DFT results

* OH-covered m-HfO$_2$($\bar{1}$11) (terminal hydroxyls: 2.3 nm⁻², bridging hydroxyls: 2.3 nm⁻²), reaction O-H* + MoF6 → O-MoF5* + HF (with that O pulled off the surface), 1.31 nm² cell: r²SCAN+rVV10 (remark: not checked against measurements) ΔE$_{rxn}$ (separated reactants → separated products) -2.78 eV
* non-crystalline SiO$_2$ with 4.1 surface OH groups per square nanometer, H2O adsorbed on a full inhibitor layer of butanoic acid (bound by nPrCOOH + OH* → C4H7O2* + H2O; 3.4 per nm²), 1.45 nm² cell, gas at 10 Pa: transition-state theory on HSE06-D3(BJ)//r²SCAN+rVV10 (remark: r2SCAN+rVV10 missed its lab check on layers' densities and losses; one patch of a glass that a learned potential made; the slab has a lower form) log₁₀ of the equilibrium fractional surface coverage of the undissociated molecule at 250 °C, reactions excluded -8.0
* OH-terminated a-MoO$_3$ (4.1 OH/nm²) as a model for molybdenum native oxide, H2 adsorbed on a full inhibitor layer of bis(dimethylamino)dimethylsilane (bound by SiMe2(NMe2)2 + H* → SiC4H12N* + C2H7N; 2.0 per nm²), 1.46 nm² cell, gas at 10 Pa: transition-state theory on HSE06-D3(BJ)//r²SCAN+rVV10 (remark: r2SCAN+rVV10 missed its lab check on layers' densities and losses; one patch of a glass that a learned potential made) log₁₀ of the equilibrium fractional surface coverage of the undissociated molecule at 250 °C, reactions excluded -7.4
* (110) face of tungsten with a half monolayer of atomic oxygen adsorbed in threefold hollow positions (2×1 periodicity), reaction [C6H6N]* + MoO2Cl2 → Cl* + [C6H6N]MoO2Cl at a full inhibitor layer of aniline (bound by aniline → C6H6N* + ½ H2; 3.5 per nm²), 1.70 nm² cell: rev-vdW-DF2//r²SCAN+rVV10 (remark: not checked against measurements) ΔE$_{rxn}$ (separated reactants → adsorbed products) 0.22 eV, ΔE$_{rxn}$ (separated reactants → separated products) 0.64 eV
* clean TiN (100) facet, tris(acetylacetonato)rhodium adsorbed, 1.78 nm² cell: transition-state theory on rev-vdW-DF2//r²SCAN+rVV10 (remark: not checked against measurements; crowded by its periodic images; the adsorbed molecule has a nearly broken bond) Arrhenius activation energy for molecular desorption (250 °C) 3.69 eV, lg(k$_{des}$/s⁻¹), molecular desorption, T = 150 °C -24.6, lg(k$_{des}$/s⁻¹), molecular desorption, T = 250 °C -16.1, lg(k$_{des}$/s⁻¹), molecular desorption, T = 350 °C -10.5, lg(k$_{des}$/s⁻¹), molecular desorption, T = 450 °C -6.4
* clean (110) surface of molybdenum, reaction Mo(CO)6 → Mo(CO)6* (between the inhibitors) at a full inhibitor layer of iodoethane (bound by EtI → C2H5* + I*; 2.6 per nm²), 1.54 nm² cell, gas at 10 Pa: transition-state theory on rev-vdW-DF2//r²SCAN+rVV10 (remark: not checked against measurements; from a constrained structure, not a true saddle; the inhibitors move aside, over an unknown barrier; the top is only an upper limit; the top may be a constrained point on the way into the layer; with estimated vibrations) common logarithm of the net per-site reaction rate in s⁻¹ at 150 °C, competition from other reactions ignored -1.4, common logarithm of the net per-site reaction rate in s⁻¹ at 250 °C, competition from other reactions ignored -1.8, common logarithm of the net per-site reaction rate in s⁻¹ at 350 °C, competition from other reactions ignored -2.0
* bare Ru(0001), reaction NiCp2 → Ni(C5H5)* + C5H5* (NiCp2 = bis(cyclopentadienyl)nickel) at a full inhibitor layer of aniline (bound by aniline → C6H6N* + ½ H2; 1.9 per nm²), less one molecule per cell,, 1.57 nm² cell: r²SCAN+rVV10 (remark: not checked against measurements; a higher saddle may lie on the way; from a constrained structure, not a true saddle) E$_{TS}$ relative to the separated reactants -3.14 eV, activation energy from the adsorbed state 0.15 eV, ΔE‡ shift of the TS level by the inhibitor (inhibited − uninhibited, best site on each) 0.39 eV
* non-crystalline Al$_2$O$_3$ with 7.2 surface OH groups per square nanometer, reaction SiH3Cl → SiH3* + Cl* (with one of the surface's OH pulled off it and onto the Si in the product's settled form, so that the unit has no bond to the surface), 1.11 nm² cell: ωB97M-V//r²SCAN+rVV10 (remark: r2SCAN+rVV10 missed its lab check on barriers; a lower path may exist; one patch of a glass that a learned potential made; the slab has a lower form) E$_{TS}$ relative to the separated reactants 0.20 eV
* a-Si$_3$N$_4$ with an areal density of 4.3 per nm² for NH$_2$ and 4.3 per nm² for NH, reaction [C2H4S2]H* + Ru(EtCp)2 → [C2H4S2]Ru(EtCp)* + EtCpH (Ru(EtCp)2 = bis(ethylcyclopentadienyl)ruthenium) at a full inhibitor layer of 1,2-ethanedithiol (bound by ethanedithiol + NH2* → C2H5S2* + NH3; 3.4 per nm²), less one molecule per cell,, 1.16 nm² cell: HSE06-D3(BJ)//r²SCAN+rVV10 (remark: not checked against measurements; a lower path may exist; its edge-sharing tetrahedra may be unusually reactive; one patch of a glass that a learned potential made; the reference layer relaxed to a lower form; the slab has a lower form) E$_{TS}$ relative to the separated reactants 0.94 eV, activation energy from the adsorbed state 1.88 eV
* clean (111) surface of copper, reaction C8H20NSi* + H2 → SiMe2(nBu)(NMe2) + H* at a full inhibitor layer of butyl(dimethylamino)dimethylsilane (bound by SiMe2(nBu)(NMe2) → SiC8H20N* + ½ H2; 1.3 per nm²), 1.48 nm² cell: optB88-vdW//r²SCAN+rVV10 (remark: r2SCAN+rVV10 missed its lab check on layers' densities and losses) activation energy from the adsorbed state 0.87 eV, E$_{TS}$ relative to the separated reactants 0.75 eV, largest barrier from a minimum on the path itself 0.91 eV, ΔE$_{rxn}$ (separated reactants → adsorbed products) -0.99 eV, ΔE$_{rxn}$ (separated reactants → separated products) 0.46 eV, by-product desorption energy 1.45 eV
* (NH$_2$ + H)/Si(100)-(2×1) (1 NH$_2$ and 1 H per dimer, all NH$_2$ on the same side of the row), MoO2Cl2 adsorbed, 1.18 nm² cell: r²SCAN+rVV10 shortest adsorbate–surface Mo–N distance (Mo of the adsorbate, N of the surface) 2.34 Å, shortest adsorbate–surface Cl–H distance (Cl of the adsorbate, H of the surface) 2.45 Å, largest relative Mo–Cl bond length change (elongation) in the adsorbed molecule 8 %
* Ru(dmpd)2-dosed a-Ta$_2$O$_5$, 4.7 OH/nm², i.e. O-H* + Ru(dmpd)2 → O-Ru(dmpd)* + Hdmpd, reaction Ru(dmpd)* + H2 → RuH* + Hdmpd, 1.27 nm² cell, gas at 10 Pa: transition-state theory on ωB97M-V//r²SCAN+rVV10 (remark: not checked against measurements; one patch of a glass that a learned potential made; the precursor's own reaction is doubtful; the reference surface relaxed to a lower form; the saddle covers only part of the step; the slab has a lower form) Arrhenius parameter E$_a$ for the rate constant from the adsorbed state at 250 °C 0.30 eV, common logarithm of the forward reaction rate coefficient (per second, from the adsorbed state) at 250 °C 9.7, log10 of the back-reaction rate constant in s⁻¹ at 250 °C 11.9, log10 of the forward rate per site in s⁻¹ at 250 °C, ignoring the reverse reaction 2.9
* disordered RuO2 layer on Ru(0001), with 3.8 OH per nm² (a model of ruthenium's native oxide), reaction [C2H3O2]* + Ru(EtCp)2 → EtCp* + [C2H3O2]Ru(EtCp)* (Ru(EtCp)2 = bis(ethylcyclopentadienyl)ruthenium) at a full inhibitor layer of acetic acid (bound by AcOH + OH* → C2H3O2* + H2O; 3.8 per nm²), less one molecule per cell,, 1.57 nm² cell: optB88-vdW//r²SCAN+rVV10 (remark: not checked against measurements; a product has no bond to the surface, and might desorb; its electronic state is in doubt; one patch of a glass that a learned potential made; the reference layer relaxed to a lower form) ΔE$_{rxn}$ (separated reactants → adsorbed products) 1.21 eV
* clean (0001) surface of cobalt, reaction RuCpEt(CO)2 → Ru(C5H5)(CO)2* + Et* (RuCpEt(CO)2 = dicarbonyl(cyclopentadienyl)(ethyl)ruthenium), 0.84 nm² cell, gas at 10 Pa: transition-state theory on rev-vdW-DF2//r²SCAN+rVV10 (remark: this method missed its lab check on sticking probabilities; a lower path may exist; a structure isn't fully relaxed; with estimated vibrations) common logarithm of the net per-site reaction rate in s⁻¹ at 150 °C, competition from other reactions ignored 4.2, common logarithm of the net per-site reaction rate in s⁻¹ at 250 °C, competition from other reactions ignored 4.2, common logarithm of the net per-site reaction rate in s⁻¹ at 350 °C, competition from other reactions ignored 4.1, common logarithm of the net per-site reaction rate in s⁻¹ at 450 °C, competition from other reactions ignored 4.0